Compound	Space group	Case	Theory	Remark	Result
an isolated pair of neutral H and Y atoms	-	lowest electronic state found, spin-unrestricted	scalar-relativistic r²SCAN	spin-contaminated, so the true ground state's may differ	2M_S at R = 0.35 Å 2; 2M_S at R = 0.4 Å 2
aluminium antimonide (AlSb)	-	Ga at the Al position, defect conc. 1E20/cm³, charge 0	HSE06 (partly with r²SCAN force constants) + T-matrix and Boltzmann transport	the same calculation in r2SCAN missed its lab check	average phonon-defect scattering rate at 0.5 THz due to force-constant changes only 0.00023 ns⁻¹; average phonon-defect scattering rate at 1 THz due to force-constant changes only 0.0069 ns⁻¹; average phonon-defect scattering rate at 1.5 THz due to force-constant changes only 0.088 ns⁻¹; average phonon-defect scattering rate at 2 THz due to force-constant changes only 0.83 ns⁻¹; average phonon-defect scattering rate at 3 THz due to force-constant changes only 0.72 ns⁻¹
CF4 adsorbed on hydroxylated α-Al2O3(0001), with 15.3 bridging OH per nm²	-	coverage 0.73 per nm², intact	r²SCAN+rVV10	-	surface deformation energy 0.00 eV; molecular deformation energy on adsorption 0.00 eV; interaction energy of adsorbate and substrate frozen in their adsorbed geometries -0.28 eV; change in nonlocal dispersion energy on adsorption -0.16 eV; ΔE_ZPE on adsorption 0.01 eV; highest harmonic wavenumber of the adsorbate 1241 cm-1
amorphous In-Ga-Zn-O (In:Ga:Zn = 3:1:2)	-	O atom (bonded to 1 In, 1 Ga and 2 Zn at 1.87 to 2.38 Å), pristine, quenched model 7	HSE06 on r²SCAN geometries	such values missed their lab check; a learned potential made the glass	¹⁷O quadrupolar coupling constant C_Q 2.21 MHz
gas-phase abstraction Pt(MeCp)(CH3)3 + CH3 → Pt(cyclo[C(CH2)CHCHCHCH])(CH3)3 + CH4	-	-	ωB97X-D3(BJ)	-	C–H bond distance (reacting bond, first reactant) 1.10 Å; BO_Mayer(C–H) of the reacting bond in reactant 1 0.95; Hirshfeld charge of Pt in the first reactant 0.49 e; C Hirshfeld charge (reaction site, first reactant) -0.11 e
gas-phase reaction Ru(MeCp)(dmpd) + H2 → Ru(MeCp)H + Hdmpd	-	dmpd: 2,4-dimethylpentadienyl	ωB97M-V//PBE0-D3(BJ)	not checked against measurements; unsure, as CCSD(T) disagrees	298 K reaction enthalpy 266.8 kJ/mol; reaction free energy at 298 K and 1 bar 234 kJ/mol; reaction free energy at 500 K and 1 bar 212 kJ/mol; reaction free energy at 700 K and 1 bar 192 kJ/mol
the gas-phase dissociative ionization e⁻ + Sn(OH)(OiPr) → Sn(OH)⁺ + OiPr + 2 e⁻	-	-	ωB97M-V//ωB97X-D3(BJ)	not checked against measurements	thermodynamic energy threshold E_thr at 0 K 10.24 eV
reaction Ru(acac)* → Ru* + acac* on Ru(10-11)	-	acac: acetylacetonate	harmonic transition-state theory on RPBE//rev-vdW-DF2	close to its periodic image, so may depend on the cell's size; the barrier may be too low, as DFT didn't follow the whole path	log10 of the forward rate coefficient in s⁻¹ at 200 °C 3.3; log10 of the forward rate coefficient in s⁻¹ at 300 °C 4.8; log10 of the forward rate coefficient in s⁻¹ at 400 °C 5.9
OH-terminated amorphous SiO2 (4.1 OH nm⁻²)	-	HfCl4 adsorbed, 1.45 nm² surface unit cell	r²SCAN+rVV10	not checked against measurements; one patch of a glass that a learned potential made; the slab has a lower form	ΔE_ads for the molecularly adsorbed state (negative = stable) -1.32 eV
layered hexagonal AlN alloyed with In (16.7% of the cation sublattice), flat layers imposed	-	in-plane cell vectors of the wurtzite phase's (0001) plane scaled by -2% biaxial strain, one special quasi-random Al40In8N48 cell	LDA	not checked against measurements	total energy difference with respect to the wurtzite-phase film 652.5 meV per formula unit
initially clean GaN(10-10) with 3.0 adsorbed HCl molecules per nm²	-	surface unit cell of 0.99 nm²	r²SCAN+rVV10	-	no. of broken back bonds (whole cell) 0.0
I in place of one Pd atom 1.9 Å below the Pd(100) surface	-	-	r²SCAN+rVV10 on rescaled rev-vdW-DF2 geometries	the same calculation in rev-vdW-DF2 missed its lab check on pure metals	formation energy of substitutional I on the Pd site relative to HI(g) − 1/2 H2(g) and Pd(s) 0.11 eV; segregation energy relative to the equivalent site 3.9 Å below the surface (negative if this site is favored) -0.18 eV
rutile tin(IV) oxide	-	diffusion of the Si_Sn-V_Sn complex, path: the lowest for long-range travel along one line, charge -4	PBEsol	a rival form or path lies close; not checked against measurements	lowest eigenvalue of the saddle-point elastic dipole tensor relative to the orientation-averaged ground state (positive for lattice expansion) -9.4 eV; intermediate principal value of the saddle-point elastic dipole tensor relative to the orientation-averaged ground state (positive = expansive) 4.9 eV; max. principal value of the migration dipole tensor, transition state minus orientational average of the ground state (> 0 for expansion) 9.7 eV
the gas-phase dissociation SnMe3(NSi2H6) → SnMe3 + NSi2H6	-	-	PBE0-D3(BJ)//ωB97X-D3(BJ)	not checked against measurements	BDE at 0 K 3.64 eV
Hf adatom on free-standing monolayer 2H-WSe2	-	-	r²SCAN+rVV10	the same atoms are lower as another defect; not checked against measurements	binding energy of the free neutral atom to the sheet (positive if bound) 1.79 eV
surface reaction MoF4_ads → MoF3_ads + F_ads on single-crystal Mo(110)	-	-	harmonic transition-state theory on optB88-vdW//rev-vdW-DF2	the same calculation in rev-vdW-DF2 missed its lab check on barriers	log10 of the forward rate coefficient in s⁻¹ at 200 °C 7.7; log10 of the forward rate coefficient in s⁻¹ at 300 °C 8.6; log10 of the forward rate coefficient in s⁻¹ at 400 °C 9.2; log10 of the reverse rate constant in s⁻¹ at 300 °C, per site at unit coverages 7.5
amorphous In-Ga-Zn-O (In:Ga:Zn = 1:3:6)	-	O atom (bonded to 1 Ga and 3 Zn at 1.91 to 1.98 Å), pristine, quenched model 3	LAK on r²SCAN geometries	such values missed their lab check; a learned potential made the glass; the sign means little, as η is near 1	¹⁷O quadrupolar coupling constant C_Q 1.72 MHz
the gas-phase reaction ZnH(OiPr) → Zn + iPrOH	-	-	transition-state theory on PBE0-D3(BJ)	not checked against measurements	log10(k∞/s⁻¹) at 200 °C -14.4; log10(k∞/s⁻¹) at 300 °C -9.5; log10(k∞/s⁻¹) at 400 °C -5.9
the gas-phase oxidative addition Ru(CO)3 + NH3 → RuH(NH2)(CO)3	-	-	transition-state theory with Eckart tunneling on PBE0-D3(BJ)//ωB97X-D3(BJ)	the same calculation in ωB97M-V missed its lab check on rates; overstated, as the saddle lies below the reactants; may be far slower at low pressure	log10 rate constant (cm3 molecule-1 s-1, 100 °C, high-P limit) -10.4; log10 rate constant (cm3 molecule-1 s-1, 200 °C, high-P limit) -11.1; log10 rate constant (cm3 molecule-1 s-1, 300 °C, high-P limit) -11.6; log10 rate constant (cm3 molecule-1 s-1, 400 °C, high-P limit) -11.8
cubic perovskite strontium titanium trioxide	-	Ru at the Ti position	r2SCAN	-	minimum Ru–O interatomic distance in charge state +1 1.94 Å; displacement of Ru from the lattice site in charge state +1 0.00 Å; minimum Ru–O interatomic distance in charge state 0 1.94 Å; displacement of Ru from the lattice site in charge state 0 0.00 Å; minimum Ru–O interatomic distance in charge state -1 1.99 Å; displacement of Ru from the lattice site in charge state -1 0.00 Å
zinc-blende AlP	F-43m	Be on Al's site	r2SCAN	-	minimum Be–P interatomic distance in charge state -1 2.24 Å; displacement of Be from the lattice site in charge state -1 0.02 Å
sinoite (disilicon dinitride oxide)	-	interstitial H complexed with Al at the Si position, charge -1, spin 1/2, about C1 symmetry, nucleus: O with 2 Si at 1.61 to 1.63 Å, 2.46 Å from the atom with the most spin	r²SCAN on HSE06 geometries	this charge is never the stable one	CQ(¹⁷O) -5.14 MHz; integrated spin magnetization in the atom's Voronoi volume 0.021 electrons
gaseous Fe(O2CH)	-	name: (formato)iron	ωB97M-V//ωB97X-D3(BJ)	a ground state's spin is unsure	contribution of iron 4s atomic orbitals to the molecular orbital that loses an electron on vertical ionization 76 %; contribution of oxygen 2p atomic orbitals to the molecular orbital that loses an electron on vertical ionization 8 %; proportion of the orbital losing an electron on vertical ionization that is not described by the free atoms' occupied shells 13 %; root-mean-square (RMS) radius of the orbital from which the electron is removed in vertical ionization 1.8 Å
rock-salt AlN co-doped with 8.33 at.% Mg and 8.33 at.% Hf (cation basis)	-	fully relaxed, single Al40Mg4Hf4N48 SQS	HSE06 on r²SCAN+rVV10 geometries	the same calculation in r2SCAN+rVV10 missed its lab check	energy difference from the wurtzite phase, E − E_wurtzite 209.5 meV per formula unit
clean C54-TiSi2(001)	-	reaction MoO2Br2 → MoOBr2* + O*, 1.57 nm² surface unit cell	RPBE//r²SCAN+rVV10	r2SCAN+rVV10 missed its lab check on barriers; a higher saddle may lie on the way; includes a rearrangement of the surface; other bonds change too; the slab has a lower form	transition-state energy relative to the adsorbed state 0.34 eV
clean (111) surface of copper	-	reaction [C4H9S]* + Ru(tmm)(CO)3 → [C4H9S]Ru(tmm)(CO)2* + CO (Ru(tmm)(CO)3 = tricarbonyl(trimethylenemethane)ruthenium) at a full inhibitor layer of butanethiol (bound by BuSH → C4H9S* + ½ H2; 6.1 per nm²), less one molecule per cell,, 1.48 nm² slab cell, gas phase at 10 Pa	transition-state theory on rev-vdW-DF2//r²SCAN+rVV10	not checked against measurements; with estimated vibrations	Arrhenius activation energy for desorption of the gaseous product at 250 °C 0.47 eV; log10 k in s⁻¹ for the product desorption step at 250 °C 9.5
low-density a-InGaZnO4 (ρ = 5.53 g/cm³)	-	Ga atom (bonded to 4 O; 3.75 Å from the defect) at interstitial H (charge -1; as H on metal; nearest metals Zn at 1.8 Å, In at 1.9 Å, Ga at 2.6 Å, Zn at 2.7 Å and Ga at 3.4 Å)	r2SCAN	such values missed their lab check; a learned potential made the glass; usually not the lowest form at this charge	⁷¹Ga quadrupole coupling C_Q (eQV_zz/h) 12.1 MHz; EFG tensor asymmetry 0.18
the aqueous equilibrium [GeCl5(H2O)]⁻ + Cl⁻ ⇌ [GeCl6]²⁻ + H2O	-	-	r²SCAN-D4/SMD//B3LYP-D4 with 12 explicit outer waters	the same calculation in ωB97M-V/SMD missed its lab check; the method's mean absolute error on like measurements is 1.9 log units	base-10 logarithm of the binding constant K at 25 °C -8.2
amorphous oxide of Ga and Zn in the atomic ratio 1:1	-	Ga atom (bonded to 4 O; 3.80 Å from the defect) at an O vacancy (charge 0; the missing O was bonded to 1 Ga and 3 Zn; nearest metals Ga at 1.6 Å, Zn at 1.8 Å, Zn at 2.5 Å, Zn at 2.7 Å and Ga at 3.6 Å)	HSE06 on r²SCAN geometries	such values missed their lab check; a learned potential made the glass	⁷¹Ga quadrupole coupling C_Q (eQV_zz/h) 20.3 MHz
neutral Na atom interacting with a neutral Cl atom in vacuum	-	lowest of the calculated electronic states	scalar-relativistic r²SCAN	-	E_HOMO at R = 0.4 Å -4.60 eV; E_HOMO at R = 0.45 Å -4.30 eV; E_HOMO at R = 0.5 Å -4.91 eV; E_HOMO at R = 0.6 Å -5.05 eV; E_HOMO at R = 0.7 Å -5.00 eV; E_HOMO at R = 0.8 Å -4.80 eV
reaction MoH2Cp2* + H* → MoH2(Cp)* + CpH* on Mo/N-terminated β-Mo2N(001)	-	-	harmonic transition-state theory on r²SCAN+rVV10//rev-vdW-DF2	the same calculation in rev-vdW-DF2 missed its lab check on barriers; the saddle is only one stage's, and another may be higher; DFT didn't follow the whole path	log₁₀(k1/s⁻¹), forward step, per site with θ = 1 for each adsorbed reactant, T = 200 °C -3.3; log₁₀(k1/s⁻¹), forward step, per site with θ = 1 for each adsorbed reactant, T = 300 °C -0.4; log₁₀(k1/s⁻¹), forward step, per site with θ = 1 for each adsorbed reactant, T = 400 °C 1.6; log10 of the reverse rate constant in s⁻¹ at 300 °C, per site at unit coverages -3.6
Cl⁻ formation from gaseous CHClI by electron-induced ion-pair dissociation, leaving CHI⁺	-	-	ωB97M-V//ωB97X-D3(BJ)	not checked against measurements	thermodynamic energy threshold E_thr at 0 K 8.78 eV